Relaxed structures from a DFT study of PtOCp adsorbed on Pt(111)

They can include metastable forms and reference structures, such as a clean host or a free molecule. Learned potentials proposed many of the starting structures, and made any amorphous part.

A slab (C5H5OPt77), relaxed in rev-vdW-DF2 with the first 38 atoms held:
88
Lattice="12.1874 0 0 -6.0937 10.5546 0 0 0 25" pbc="T T F"
Pt 0 0 6
Pt 4.811 0.555 6
Pt 9.622 1.111 6
Pt 2.245 1.667 6
Pt 7.056 2.222 6
Pt -0.321 2.777 6
Pt 4.49 3.333 6
Pt 9.301 3.889 6
Pt 1.924 4.444 6
Pt 6.735 5 6
Pt -0.641 5.555 6
Pt 4.169 6.111 6
Pt -3.207 6.666 6
Pt 1.604 7.222 6
Pt 6.414 7.777 6
Pt -0.962 8.333 6
Pt 3.849 8.888 6
Pt -3.528 9.444 6
Pt 1.283 9.999 6
Pt 3.207 0.37 8.283
Pt 8.018 0.926 8.283
Pt 0.641 1.481 8.283
Pt 5.452 2.037 8.283
Pt 10.263 2.592 8.283
Pt 2.886 3.148 8.283
Pt 7.697 3.703 8.283
Pt 0.321 4.259 8.283
Pt 5.132 4.814 8.283
Pt -2.245 5.37 8.283
Pt 2.566 5.925 8.283
Pt 7.377 6.481 8.283
Pt 0 7.036 8.283
Pt 4.811 7.592 8.283
Pt -2.566 8.147 8.283
Pt 2.245 8.703 8.283
Pt -5.132 9.258 8.283
Pt -0.321 9.814 8.283
Pt 4.49 10.369 8.283
Pt 1.592 0.178 10.516
Pt 11.22 1.315 10.519
Pt 1.287 2.969 10.516
Pt 6.102 3.518 10.534
Pt 3.529 4.619 10.526
Pt 5.779 6.289 10.532
Pt 3.219 7.398 10.519
Pt 0.667 8.504 10.51
Pt 5.46 9.069 10.527
Pt 2.893 10.203 10.517
Pt 6.394 0.735 10.588
Pt 3.87 1.817 10.586
Pt 8.671 2.451 10.564
Pt -1.283 4.106 10.594
Pt 8.353 5.204 10.609
Pt 0.929 5.735 10.596
Pt -1.618 6.821 10.608
Pt -4.145 7.914 10.572
Pt -1.922 9.611 10.561
Pt -0.741 8.313 12.712
Pt -3.683 9.531 12.739
Pt 12.119 0.032 12.827
Pt 9.623 1.128 12.826
Pt 2.23 1.7 12.816
Pt 7.067 2.236 12.833
Pt -0.296 2.749 12.796
Pt 4.498 3.344 12.832
Pt 1.985 4.43 12.833
Pt 6.688 4.995 12.829
Pt 4.186 6.114 12.837
Pt 1.724 7.214 12.834
Pt 6.356 7.792 12.833
Pt 3.861 8.902 12.83
Pt 1.363 10.024 12.825
Pt 9.283 3.896 12.947
Pt 4.826 0.569 12.994
Pt -0.55 5.548 13.064
Pt -3.3 6.69 13.11
Pt -2.271 8.675 14.728
C -2.563 4.499 14.926
O -1.676 10.506 14.855
C -1.086 4.64 15.011
C -3.099 5.893 15.094
H -0.433 3.797 15.249
C -0.731 6.008 15.22
H 9.152 3.704 15.52
C -1.976 6.781 15.538
H 8.117 6.003 15.583
H 0.244 6.322 15.595
H -2.014 7.1 16.603

A slab (C5H5OPt77), relaxed in rev-vdW-DF2 with the first 38 atoms held:
88
Lattice="12.1874 0 0 -6.0937 10.5546 0 0 0 25" pbc="T T F"
Pt 0 0 6
Pt 4.811 0.555 6
Pt 9.622 1.111 6
Pt 2.245 1.667 6
Pt 7.056 2.222 6
Pt -0.321 2.777 6
Pt 4.49 3.333 6
Pt 9.301 3.889 6
Pt 1.924 4.444 6
Pt 6.735 5 6
Pt -0.641 5.555 6
Pt 4.169 6.111 6
Pt -3.207 6.666 6
Pt 1.604 7.222 6
Pt 6.414 7.777 6
Pt -0.962 8.333 6
Pt 3.849 8.888 6
Pt -3.528 9.444 6
Pt 1.283 9.999 6
Pt 3.207 0.37 8.283
Pt 8.018 0.926 8.283
Pt 0.641 1.481 8.283
Pt 5.452 2.037 8.283
Pt 10.263 2.592 8.283
Pt 2.886 3.148 8.283
Pt 7.697 3.703 8.283
Pt 0.321 4.259 8.283
Pt 5.132 4.814 8.283
Pt -2.245 5.37 8.283
Pt 2.566 5.925 8.283
Pt 7.377 6.481 8.283
Pt 0 7.036 8.283
Pt 4.811 7.592 8.283
Pt -2.566 8.147 8.283
Pt 2.245 8.703 8.283
Pt -5.132 9.258 8.283
Pt -0.321 9.814 8.283
Pt 4.49 10.369 8.283
Pt 1.6 0.187 10.52
Pt 11.217 1.311 10.527
Pt 3.854 1.836 10.52
Pt 1.274 2.961 10.529
Pt 3.547 4.627 10.519
Pt 0.965 5.724 10.527
Pt -1.619 6.837 10.542
Pt 3.232 7.398 10.507
Pt -4.181 7.957 10.531
Pt 0.636 8.512 10.538
Pt 5.452 9.071 10.521
Pt 2.887 10.184 10.528
Pt 6.433 0.763 10.551
Pt 8.675 2.432 10.602
Pt 6.127 3.526 10.579
Pt -1.315 4.095 10.64
Pt 8.337 5.151 10.648
Pt 5.814 6.262 10.594
Pt -1.906 9.591 10.585
Pt -0.012 0.02 12.833
Pt 4.783 0.554 12.822
Pt 9.645 1.042 12.821
Pt 2.235 1.669 12.832
Pt -0.29 2.744 12.84
Pt 4.45 3.3 12.778
Pt 1.988 4.414 12.82
Pt -0.509 5.519 12.796
Pt 4.163 6.124 12.838
Pt -3.341 6.802 12.769
Pt 1.717 7.248 12.773
Pt 6.351 7.85 12.845
Pt 3.856 8.892 12.836
Pt -3.595 9.52 12.844
Pt 1.283 9.981 12.812
Pt 7.022 2.152 12.912
Pt -1.035 8.386 12.898
Pt 6.67 5.032 13.069
Pt 9.293 3.726 13.151
O -0.552 6.955 14.303
Pt -2.199 5.767 14.833
C 7.136 2.767 14.907
C 6.249 3.955 14.985
C 8.524 3.303 15.104
H 5.177 3.87 15.188
C 7.016 5.13 15.245
H 6.845 1.876 15.482
H 9.25 2.641 15.586
C 8.42 4.726 15.588
H 6.579 6.056 15.623
H 8.617 4.842 16.681

A slab (C5H5OPt77), relaxed in rev-vdW-DF2 with the first 38 atoms held:
88
Lattice="12.1874 0 0 -6.0937 10.5546 0 0 0 25" pbc="T T F"
Pt 0 0 6
Pt 4.811 0.555 6
Pt 9.622 1.111 6
Pt 2.245 1.667 6
Pt 7.056 2.222 6
Pt -0.321 2.777 6
Pt 4.49 3.333 6
Pt 9.301 3.889 6
Pt 1.924 4.444 6
Pt 6.735 5 6
Pt -0.641 5.555 6
Pt 4.169 6.111 6
Pt -3.207 6.666 6
Pt 1.604 7.222 6
Pt 6.414 7.777 6
Pt -0.962 8.333 6
Pt 3.849 8.888 6
Pt -3.528 9.444 6
Pt 1.283 9.999 6
Pt 3.207 0.37 8.283
Pt 8.018 0.926 8.283
Pt 0.641 1.481 8.283
Pt 5.452 2.037 8.283
Pt 10.263 2.592 8.283
Pt 2.886 3.148 8.283
Pt 7.697 3.703 8.283
Pt 0.321 4.259 8.283
Pt 5.132 4.814 8.283
Pt -2.245 5.37 8.283
Pt 2.566 5.925 8.283
Pt 7.377 6.481 8.283
Pt 0 7.036 8.283
Pt 4.811 7.592 8.283
Pt -2.566 8.147 8.283
Pt 2.245 8.703 8.283
Pt -5.132 9.258 8.283
Pt -0.321 9.814 8.283
Pt 4.49 10.369 8.283
Pt 6.41 0.736 10.526
Pt 8.658 2.405 10.522
Pt 6.085 3.512 10.521
Pt 3.524 4.62 10.534
Pt 0.953 5.724 10.529
Pt 5.774 6.312 10.55
Pt 3.209 7.398 10.532
Pt -4.177 7.963 10.549
Pt 0.641 8.503 10.519
Pt -1.926 9.633 10.516
Pt 2.887 10.17 10.526
Pt 1.565 0.204 10.597
Pt 11.231 1.278 10.586
Pt 3.81 1.842 10.579
Pt 1.28 2.943 10.57
Pt -1.259 4.023 10.578
Pt 8.356 5.192 10.574
Pt -1.629 6.828 10.578
Pt 5.463 9.1 10.577
Pt -3.393 9.488 12.718
Pt 4.864 0.577 12.834
Pt 9.545 1.103 12.799
Pt 7.053 2.22 12.825
Pt 4.503 3.334 12.84
Pt 9.309 3.85 12.831
Pt 1.933 4.444 12.826
Pt 6.715 4.959 12.817
Pt -0.626 5.525 12.831
Pt 4.137 6.08 12.836
Pt 1.589 7.2 12.828
Pt 6.339 7.731 12.83
Pt -0.909 8.321 12.812
Pt 3.785 8.843 12.833
Pt 1.272 9.98 12.829
Pt -3.207 6.634 12.926
Pt 2.287 1.661 13
Pt -0.278 2.745 12.966
Pt 5.939 10.506 13.073
O -3.699 7.216 14.761
C 0.209 2.017 14.876
C 1.682 1.682 15.027
Pt -4.495 8.937 14.983
C 11.701 0.703 15.054
H 10.628 0.708 15.272
H 2.309 2.47 15.465
H -0.161 2.858 15.491
C 1.719 0.392 15.813
C -5.703 10.422 15.913
H 2.491 0.272 16.578
H 6.069 9.88 16.771

A slab (C5H5OPt77), relaxed in rev-vdW-DF2 with the first 38 atoms held:
88
Lattice="12.1874 0 0 -6.0937 10.5546 0 0 0 25" pbc="T T F"
Pt 0 0 6
Pt 4.811 0.555 6
Pt 9.622 1.111 6
Pt 2.245 1.667 6
Pt 7.056 2.222 6
Pt -0.321 2.777 6
Pt 4.49 3.333 6
Pt 9.301 3.889 6
Pt 1.924 4.444 6
Pt 6.735 5 6
Pt -0.641 5.555 6
Pt 4.169 6.111 6
Pt -3.207 6.666 6
Pt 1.604 7.222 6
Pt 6.414 7.777 6
Pt -0.962 8.333 6
Pt 3.849 8.888 6
Pt -3.528 9.444 6
Pt 1.283 9.999 6
Pt 3.207 0.37 8.283
Pt 8.018 0.926 8.283
Pt 0.641 1.481 8.283
Pt 5.452 2.037 8.283
Pt 10.263 2.592 8.283
Pt 2.886 3.148 8.283
Pt 7.697 3.703 8.283
Pt 0.321 4.259 8.283
Pt 5.132 4.814 8.283
Pt -2.245 5.37 8.283
Pt 2.566 5.925 8.283
Pt 7.377 6.481 8.283
Pt 0 7.036 8.283
Pt 4.811 7.592 8.283
Pt -2.566 8.147 8.283
Pt 2.245 8.703 8.283
Pt -5.132 9.258 8.283
Pt -0.321 9.814 8.283
Pt 4.49 10.369 8.283
Pt 6.409 0.751 10.527
Pt 3.843 1.858 10.533
Pt 8.649 2.406 10.514
Pt 1.285 2.959 10.536
Pt -1.281 4.066 10.529
Pt 0.956 5.741 10.536
Pt -4.133 7.952 10.527
Pt 0.627 8.508 10.536
Pt 5.443 9.066 10.533
Pt -1.921 9.634 10.531
Pt 1.571 0.172 10.598
Pt 11.225 1.28 10.552
Pt 6.103 3.546 10.575
Pt 3.525 4.65 10.566
Pt 8.338 5.193 10.575
Pt 5.771 6.271 10.556
Pt -1.629 6.838 10.589
Pt 3.214 7.422 10.599
Pt 2.875 10.163 10.551
Pt 6.595 7.767 12.673
Pt 4.816 0.567 12.84
Pt 9.569 1.169 12.784
Pt 2.264 1.669 12.844
Pt 7.039 2.214 12.838
Pt -0.308 2.764 12.825
Pt 4.488 3.308 12.842
Pt 9.33 3.859 12.805
Pt 1.912 4.421 12.841
Pt -0.626 5.534 12.845
Pt 1.563 7.198 12.835
Pt -0.955 8.325 12.85
Pt 1.225 10.013 12.826
Pt 4.162 6.027 12.897
Pt 3.754 8.879 12.877
Pt -3.439 9.457 12.859
Pt -6.014 10.52 12.918
Pt 6.754 4.964 12.989
Pt -3.161 6.627 13.032
O 4.867 9.756 14.352
Pt 5.181 7.671 14.802
C 7.159 5.282 15.026
C 8.394 6.152 15.085
H -2.824 5.673 15.288
H 7.304 4.253 15.388
C 6.087 6.039 15.764
C -4.132 7.32 15.839
H -3.427 8.113 16.09
H 5.334 5.464 16.31
C 6.715 7.251 16.301
H 6.365 7.834 17.157

A slab (C5H5OPt77), relaxed in rev-vdW-DF2 with the first 38 atoms held:
88
Lattice="12.1874 0 0 -6.0937 10.5546 0 0 0 25" pbc="T T F"
Pt 0 0 6
Pt 4.811 0.555 6
Pt 9.622 1.111 6
Pt 2.245 1.667 6
Pt 7.056 2.222 6
Pt -0.321 2.777 6
Pt 4.49 3.333 6
Pt 9.301 3.889 6
Pt 1.924 4.444 6
Pt 6.735 5 6
Pt -0.641 5.555 6
Pt 4.169 6.111 6
Pt -3.207 6.666 6
Pt 1.604 7.222 6
Pt 6.414 7.777 6
Pt -0.962 8.333 6
Pt 3.849 8.888 6
Pt -3.528 9.444 6
Pt 1.283 9.999 6
Pt 3.207 0.37 8.283
Pt 8.018 0.926 8.283
Pt 0.641 1.481 8.283
Pt 5.452 2.037 8.283
Pt 10.263 2.592 8.283
Pt 2.886 3.148 8.283
Pt 7.697 3.703 8.283
Pt 0.321 4.259 8.283
Pt 5.132 4.814 8.283
Pt -2.245 5.37 8.283
Pt 2.566 5.925 8.283
Pt 7.377 6.481 8.283
Pt 0 7.036 8.283
Pt 4.811 7.592 8.283
Pt -2.566 8.147 8.283
Pt 2.245 8.703 8.283
Pt -5.132 9.258 8.283
Pt -0.321 9.814 8.283
Pt 4.49 10.369 8.283
Pt 6.407 0.749 10.526
Pt 3.838 1.85 10.52
Pt 8.658 2.41 10.525
Pt 1.29 2.966 10.539
Pt -1.286 4.062 10.534
Pt 0.97 5.732 10.537
Pt -1.589 6.838 10.528
Pt -4.141 7.941 10.501
Pt 0.657 8.508 10.538
Pt -1.915 9.626 10.52
Pt 2.871 10.176 10.517
Pt 1.573 0.171 10.596
Pt 11.239 1.266 10.599
Pt 6.098 3.531 10.553
Pt 3.544 4.658 10.591
Pt 8.313 5.177 10.587
Pt 5.764 6.272 10.574
Pt 3.24 7.361 10.599
Pt 5.447 9.069 10.581
Pt 6.628 7.72 12.693
Pt 4.796 0.551 12.83
Pt 9.574 1.162 12.824
Pt 2.255 1.686 12.835
Pt 7.042 2.226 12.831
Pt -0.317 2.808 12.838
Pt 4.477 3.294 12.784
Pt 9.322 3.881 12.843
Pt 1.931 4.451 12.841
Pt -0.616 5.551 12.837
Pt -3.107 6.632 12.848
Pt 1.573 7.211 12.841
Pt -0.948 8.331 12.838
Pt 3.666 9.002 12.762
Pt -3.462 9.441 12.815
Pt 1.201 10.042 12.835
Pt 0.013 0.048 13.018
Pt 6.751 4.968 13.004
Pt 4.208 6.152 13.165
Pt 5.13 8.294 14.697
O 5.902 10.064 14.919
C 6.127 4.933 15.062
H 6.233 3.85 15.228
C 4.73 5.496 15.155
H 3.914 4.795 15.37
C 6.977 5.816 15.843
H 8.048 5.666 15.974
C 4.831 6.7 16.021
C 6.232 6.833 16.416
H 3.995 6.983 16.669
H 6.613 7.577 17.114
